ωB97X-D3(BJ) predicts that gaseous VCl3(OtBu) (name: (tert-butoxo)trichlorovanadium) has a largest angle subtended at V by Cl and O of 116 °.